Simulation summary

monoclinic ordered MoTe1.5S0.5 (Cm, No. 8), 2D sheet, 1-layer slab by r2SCAN (remark: doubtful: it includes the strain energy of another functional's geometry) -> E_form -0.43 eV atom⁻¹
tetragonal RuCuAl2 (P4/mmm, No. 123) by SevenNet-l3i5 (machine-learned potential) -> E_form -0.52 eV atom⁻¹
tetragonal FeCu4Al5 (P4/mmm, No. 123) by PET-OMat-S (machine-learned potential) -> E_form -0.24 eV atom⁻¹
cubic Ni7Ag (Fm-3m, No. 225) by BLYP (remark: doubtful: it includes the strain energy of another functional's geometry) -> E_form 0.23 eV atom⁻¹
orthorhombic WMo2ReSe8 (Pmm2, No. 25) by PBE+D3(BJ) -> E_form -0.51 eV atom⁻¹
orthorhombic RhAg3 (Cmmm, No. 65) by LDA (remark: doubtful: it includes the strain energy of another functional's geometry) -> E_form 0.18 eV atom⁻¹
tetragonal SrCo2As2 (I4/mmm, No. 139) by MACE-MPA-0 (machine-learned potential) -> E_form -0.62 eV atom⁻¹
rhombohedral CuAlHf2O6 (R3, No. 146) by BLYP -> E_form -2.91 eV atom⁻¹
monoclinic NbWReS6 (Cm, No. 8), 2D sheet, 1-layer slab by PBE+D3(BJ) -> E_form -0.90 eV atom⁻¹
trigonal CaAl2Si2 (P-3m1, No. 164) by PBEsol+D3 -> E_form -0.33 eV atom⁻¹
trigonal Te2MoO9 (P-3m1, No. 164) by PBE -> E_form -1.08 eV atom⁻¹
orthorhombic BiSbS2I2 (Pmn21, No. 31) by r2SCAN+D3(BJ) -> E_form -0.60 eV atom⁻¹
monoclinic Sn2PtS4Se2 (C2/m, No. 12), 2D sheet, 1-layer slab by SevenNet-l3i5+D3(BJ) (machine-learned potential) -> E_form -0.36 eV atom⁻¹
orthorhombic CaI2 (Pnnm, No. 58) by PBE (remark: doubtful: it includes the strain energy of another functional's geometry) -> E_form -1.74 eV atom⁻¹ [experimental value: CaI2 (P-3m1): formation enthalpy = -533.5 kJ/mol (single crystal, 298 K)]
tetragonal Na2Li2BaSr3H12 (P-4m2, No. 115) by PBE -> E_form -0.39 eV atom⁻¹
orthorhombic YAg2Au2In (Imm2, No. 44) by PBE (remark: doubtful: it includes the strain energy of another functional's geometry) -> E_form -0.34 eV atom⁻¹